## hexagonal ReB2 in P63/mmc
RPBE + Boltzmann transport results
remark: the same calculation in r2SCAN missed its lab check
phonon-limited electron mean free path at 295 K along the a axis, calculated as ρλ divided by the phonon-limited resistivity: 13.5 nm
λc at 295 K, electron mean free path from (ρλ)_c/ρph,c: 20.8 nm
a-axis electron mean free path at 295 K (current-weighted average): 14.3 nm
c-axis electron mean free path at 295 K (current-weighted average): 23.1 nm

## Heusler Rh2CuSn in Fm-3m
r2SCAN + Boltzmann transport results
remark: this method missed its lab check
λ_mfp at 295 K, from ρλ/ρe-ph: 29.1 nm
current-weighted electron MFP at 295 K: 34.7 nm

## AuCd-type MoPt
r2SCAN + Boltzmann transport results
remark: this method missed its lab check
phonon-limited electron mean free path at 295 K along the a axis, calculated as ρλ divided by the phonon-limited resistivity: 5.48 nm
electron mean free path in the b direction at 295 K, as the ρλ product over the electron-phonon resistivity: 5.38 nm
λc at 295 K, electron mean free path from (ρλ)_c/ρph,c: 5.82 nm
a-axis electron mean free path at 295 K (current-weighted average): 6.16 nm
current-weighted electron MFP along b at 295 K: 6.81 nm
c-axis electron mean free path at 295 K (current-weighted average): 7.16 nm

## LiCu₂Si in Fm3̄m
RPBE + Boltzmann transport results
remark: the same calculation in r2SCAN missed its lab check
λ_mfp at 295 K, from ρλ/ρe-ph: 15.8 nm
current-weighted electron MFP at 295 K: 17.1 nm

## CaCo2Si2 in I4/mmm
PBEsol + Boltzmann transport results
remark: the same calculation in r2SCAN missed its lab check
phonon-limited electron mean free path at 295 K along the a axis, calculated as ρλ divided by the phonon-limited resistivity: 12.4 nm
λc at 295 K, electron mean free path from (ρλ)_c/ρph,c: 13.8 nm
a-axis electron mean free path at 295 K (current-weighted average): 13.4 nm
c-axis electron mean free path at 295 K (current-weighted average): 14.5 nm

## Ru₂B₃ in P6₃/mmc
r2SCAN + Boltzmann transport results
remark: this method missed its lab check
phonon-limited electron mean free path at 295 K along the a axis, calculated as ρλ divided by the phonon-limited resistivity: 31.1 nm
λc at 295 K, electron mean free path from (ρλ)_c/ρph,c: 23.5 nm
a-axis electron mean free path at 295 K (current-weighted average): 34.3 nm
c-axis electron mean free path at 295 K (current-weighted average): 25.9 nm

## Zr2Al in I4/mcm
r2SCAN + Boltzmann transport results
remark: this method missed its lab check; the mean free path is too short for Boltzmann transport to be reliable
phonon-limited electron mean free path at 295 K along the a axis, calculated as ρλ divided by the phonon-limited resistivity: 2.93 nm
λc at 295 K, electron mean free path from (ρλ)_c/ρph,c: 3.04 nm
a-axis electron mean free path at 295 K (current-weighted average): 3.17 nm
c-axis electron mean free path at 295 K (current-weighted average): 3.48 nm

## Ca₂MgPd₂ in Immm
r2SCAN with spin–orbit coupling + Boltzmann transport results
remark: the same calculation in r2SCAN missed its lab check
phonon-limited electron mean free path at 295 K along the a axis, calculated as ρλ divided by the phonon-limited resistivity: 20.8 nm
electron mean free path in the b direction at 295 K, as the ρλ product over the electron-phonon resistivity: 18.8 nm
λc at 295 K, electron mean free path from (ρλ)_c/ρph,c: 19.6 nm
a-axis electron mean free path at 295 K (current-weighted average): 21.5 nm
current-weighted electron MFP along b at 295 K: 19.9 nm
c-axis electron mean free path at 295 K (current-weighted average): 21.4 nm